[ωB97M-V//ωB97X-D3(BJ)] gaseous SiMe3(nPr), name: trimethyl(propyl)silane: change in cation energy upon geometry optimization from the neutral structure = -0.99 eV
[r2SCAN with a full core hole] amorphous InGaZnO₄, O atom (neighbours Ga at 1.79 Å (which has 4 O), In at 2.02 Å (5 O)), defect-free, melt-quenched sample 8, broadened by 1 eV, energy scale aligned to the experimental peak of ZnO (remark: not checked against measurements; a learned potential made the glass): O K-edge XAS peak cross-section (1st of 3 peaks) = 0.85 Mb, σ_abs at O K-edge peak 2 of 3 = 1.00 Mb, O K-edge absorption cross section at the 3rd of 3 peaks = 0.48 Mb
[DFT-r2SCAN] zincblende SiGe, boron replacing germanium (B_Ge), an ordered alloy, charge -1, Td symmetry, local vibrational mode: the 2nd highest of 2, 3-fold degenerate, in a phonon gap: fraction of the mode's kinetic energy on a Si atom 2.10 Å from the defect's B atom (largest fraction among 4 such atoms) = 0.13, proportion of the vibrational mode's kinetic energy localised on the boron of the defect = 0.13, squared amplitude of the normalized mass-weighted eigenvector on a Si atom 2.10 Å from the defect B, 2nd largest of 4 such values = 0.13, fraction of the mode's kinetic energy on a Si atom 2.10 Å from the defect's B atom (3rd largest fraction among 4 such atoms) = 0.13, 4th highest kinetic energy distribution (KED) fraction among the 4 silicon atoms 2.10 Å from the defect's boron = 0.13, squared amplitude of the normalised mass-weighted eigenvector on a nearby Ge atom (highest value among 3 such atoms) = 0.02
[LAK on r2SCAN geometries] amorphous multicomponent oxide with In, Ga and Zn cations in a mole ratio of 1:1:2, In atom (with a share of the trapped electrons; neighbours O at 2.10, 2.21, 2.22 and 2.64 Å; nearest metal Zn at 2.60 Å; 1.75 Å from the defect) at an O vacancy holding one H (charge -1; as H on metal; the missing O was bonded to 2 Ga and 1 Zn; nearest metals In at 1.8 Å, Zn at 2.1 Å, Ga at 2.7 Å, In at 3.0 Å and Ga at 3.1 Å) (remark: such values missed their lab check, which had only other elements; a learned potential made the glass; it may ionize in a larger cell; metals trap two of the electrons, and in HSE06 such forms are almost never as stable as charge +1; the sign means little, as η is near 1): ¹¹⁵In quadrupolar coupling constant C_Q = -314 MHz, quadrupolar asymmetry = 0.93
[rev-vdW-DF2] SiHCl2 adsorbed on Si-terminated PtSi(011) (axes b < a < c): net adsorbate charge (Bader partitioning of the electron density) = -0.07 e, work function change upon adsorption at one adsorbate per 1.58 nm² = 0.09 eV, highest unscaled harmonic adsorbate frequency ω_max = 2158 cm-1
[r2SCAN-D4/SMD//B3LYP-D4 with no outer waters and a literature proton hydration energy] ionization of the monoanion [CrO₂(O₂)(OH)]⁻ to the dianion [CrO₃(O₂)]²⁻ and H⁺ in aqueous media, ligand, in any protonation state: peroxide (remark: the same calculation in ωB97M-V/SMD missed its lab check; the method's mean absolute error on like measurements is 4.0 log units): pK_a at 25 °C = 14.5
[rev-vdW-DF2] reaction Ni(iPr-amd)2* → Ni(CH3CH(CH2)NC(CH3)NCH(CH3)CH3)(iPr-amd)* + H* on Al/Ni-terminated NiAl(110) precovered with 0.6 iPr-amd per nm², 1.64 nm² cell, iPr-amd: N,N'-diisopropylacetamidinate (remark: this method missed its lab check on clean surfaces' barriers): apparent activation energy relative to the gas-phase reactant = -0.66 eV
[LAK on r2SCAN geometries] amorphous multicomponent oxide with In, Ga and Zn cations in a mole ratio of 4:2:3, O atom (bonded to 2 In and 1 Zn; 2.75 Å from the defect) at an O vacancy (charge +2; the missing O was bonded to 1 Ga and 2 Zn; nearest metals Zn at 2.0 Å, Ga at 2.1 Å, Zn at 2.3 Å, In at 3.5 Å and Ga at 3.6 Å) (remark: such values missed their lab check; a learned potential made the glass): ¹⁷O QCC (C_Q) = 3.73 MHz
[HSE06-D3//r2SCAN+rVV10] OH on alpha-cristobalite SiO₂(101) bearing 4.9 surface Si-CH₃ groups per nm², coverage 0.61 per nm², reacted: its O on 1 Si, CH3 came loose from the slab, and in the surface 1 Si-C bond opened (remark: not checked against measurements; other products may be lower): adsorption energy with surface reaction, referenced to the gas-phase molecule (exothermic negative) = -1.91 eV
[a collision-limit estimate on r2SCAN-D4//PBE0-D3(BJ)] gas-phase reaction CH2I2 → CHI2 + H (remark: not checked against measurements): upper bound on log10(k∞/s⁻¹) at 200 °C = -24.8, upper bound on log10(k∞/s⁻¹) at 300 °C = -17.5, upper bound on log10(k∞/s⁻¹) at 400 °C = -12.3
[DFT-r2SCAN] Ge (Fd-3m) with Tl on 0.781% of the Ge sites (3.4×10²⁰ cm⁻³), periodic array of neutral dopants, at the undoped r2SCAN lattice, no spin-orbit coupling, conduction band edge taken at L (remark: the same calculation in HSE06 missed its lab check): rigid-band blue shift of the absorption edge of the undoped host at the same hole density = 0.421 eV, hole optical mass from rigid-band filling of the pure host to the same carrier concentration = 0.267 m₀, bare plasma energy for the same number of holes in the rigid bands of the undoped host = 1.33 eV
[DFT-HSE06] zircon-type hafnium silicate, boron replacing silicon (B_Si), charge +1, spin 1, about C2v symmetry, nucleus: O with 1 B at 1.55 Å and 2 Hf at 2.32 to 2.46 Å, with the most spin, mean of 2 alike (remark: a lower, rearranged state exists): isotropic ¹⁷O hyperfine constant A_iso = -26.1 MHz, ¹⁷O dipolar hyperfine coupling T (A∥ = a_iso + 2T) = -63.9 MHz, C_Q(¹⁷O) = -13.2 MHz, η_EFG = 0.56, integrated spin magnetization in the atom's Voronoi volume = 0.846 electrons, N_s↑ − N_s↓ in the atom's PAW sphere = 0.013 electrons
[optB88-vdW//rev-vdW-DF2] the reaction Al(CH3CH(CH2)CH3)3* + TiBr4* → Al(CH3CH(CH2)CH3)3Br* + TiBr3* on Al-terminated Al3Ti(110) (remark: this method puts whole depositions too far uphill; the program warned about an electronic state): ΔE_rxn (species adsorbed separately) = 0.07 eV
[DFT-HSE06] Pca2_1 ZrO₂:Si with 6.25% Si on the cation sublattice and 3.12% uncompensated O vacancies on the O sublattice, σ = 0, Zr₃₀Si₂O₆₂ SQS (one configuration), monodomain, direction 1 = longest axis, direction 3 = +P defined from the fluorite structure (remark: not checked against measurements): stiffness matrix element C11 = 303 GPa, stiffness matrix element C22 = 378 GPa, stiffness matrix element C33 = 382 GPa, stiffness matrix element C23 = 130 GPa, stiffness matrix element C13 = 93 GPa, stiffness matrix element C12 = 117 GPa
[RPBE//rev-vdW-DF2] the reaction cyclo[C(CH2CH3)CH2CH2CH2CH]* → cyclo[C(CH2CH3)CH2CH2CHCH]* + H* on Ni-terminated δ-Ni2Si(100) (axes b < a < c): E_a from the adsorbed reactant = 0.93 eV, apparent activation energy relative to the gas-phase reactant = 0.75 eV
[r2SCAN on HSE06 geometries] m-hafnium oxide, zirconium replacing hafnium (Zr_Hf), charge -1, spin 1/2, about C1 symmetry, nucleus: Hf with 7 O at 2.06 to 2.25 Å, 3.41 Å from the atom with the most spin (remark: hardly checked against measurements for such a metal; the orbital term is left out, and may be large; the isotropic part lacks core polarization): A_iso(¹⁷⁷Hf) = 8.45 MHz, axial part (A∥ − A_iso)/2 of the ¹⁷⁷Hf hyperfine tensor = -0.73 MHz
[r2SCAN on HSE06 geometries] α-alumina, indium replacing aluminum (In_Al), charge +1, spin 1/2, about C1 symmetry, nucleus: In with 6 O at 1.99 to 2.37 Å, part of the defect, 2.37 Å from the atom with the most spin (remark: the isotropic part lacks core polarization): isotropic part of the ¹¹⁵In hyperfine interaction = -160 MHz, axial hyperfine parameter b for indium-115 (with A∥ = a + 2b) = 4.72 MHz
[rev-vdW-DF2 on r2SCAN+rVV10 geometries] one Sr atom on a free-standing pristine ZrS₂ monolayer with the octahedral 1T structure (remark: the same calculation in r2SCAN+rVV10 missed its lab check; may not be converged): ΔE_TS for atom permeation, referenced to the gas-phase atom = 1.28 eV
[r2SCAN+rVV10//rev-vdW-DF2] reaction Al(C2H5)(EtCp)* → Al(EtCp)* + C2H5* on Al/Co-terminated CoAl(110) (remark: the same calculation in rev-vdW-DF2 missed its lab check; the program warned about an electronic state; the slab's lower magnetic state isn't used): E_a from the adsorbed reactant = 1.27 eV
[harmonic transition-state theory on r2SCAN+rVV10//rev-vdW-DF2] SiI₃CH₃* → CH₃* + SiI₃* on the Si-terminated C49-TiSi₂(021) surface (a < c < b) (remark: the same calculation in rev-vdW-DF2 missed its lab check on barriers; a lower path, on which other bonds change too, may exist; only an estimate, as no saddle converged): log10 of the forward rate constant in s⁻¹ at 200 °C = 6.5, log10 of the forward rate constant in s⁻¹ at 300 °C = 7.7, log10 of the forward rate constant in s⁻¹ at 400 °C = 8.5, log10 of the reactive uptake coefficient per gas-surface collision at T = 300 °C = -5.4
[scalar-relativistic LDA] an isolated pair of neutral Kr and Ru atoms, lowest electronic state found, relative to the separate atoms (remark: not checked against measurements): energy relative to the separated atoms at R = 0.8 Å = 472.4 eV, energy relative to the separated atoms at R = 0.9 Å = 296.5 eV, energy relative to the separated atoms at R = 1 Å = 185.8 eV, energy relative to the separated atoms at R = 1.1 Å = 117.0 eV, energy relative to the separated atoms at R = 1.2 Å = 74.08 eV, energy relative to the separated atoms at R = 1.3 Å = 47.37 eV
[HSE06 + Boltzmann transport with a constant mean free path] cubic PdAsS (P2₁3, No. 198), cell and coordinates from the r²SCAN meta-GGA (remark: not checked against measurements): three-axis-averaged transverse orbital Δρ/ρ(0) at Bℓ = 100 T nm (ℓ the mean free path) = 2.2 %, three-axis-averaged transverse orbital Δρ/ρ(0) at Bℓ = 1000 T nm (ℓ the mean free path) = 63 %, orbital Δρ_∥/ρ_0 averaged over three axes at Bℓ = 100 T·nm = 0.77 %, orbital Δρ_∥/ρ_0 averaged over three axes at Bℓ = 1000 T·nm = 16 %
[rev-vdW-DF2] bond-breaking step Si₂H₆* → SiH₃SiH₂* + H* on silicon-precovered ruthenium (0001), 11.8 Si nm⁻², surface cell area 1.02 nm² (remark: this method missed its lab check on clean surfaces' barriers; the surface itself rearranges; the layer rearranges into a lower form than its reference; the layer has a lower arrangement that the search missed): reverse reaction barrier with respect to separately adsorbed products = 1.74 eV
[RPBE//rev-vdW-DF2] reaction Mo((CH3)3CN)2(N(CH3)2)2* → Mo((CH3)3CN)(N(CH3)2)2* + (CH3)3CN* on Mo(110) precovered with 9.1 NH per nm², surface cell area 1.75 nm² (remark: it may split as it lands; the layer rearranges into a higher form than its reference, and a lower one may exist; the reactant is unbound in this method, so this means little): E_a from the adsorbed reactant = 4.82 eV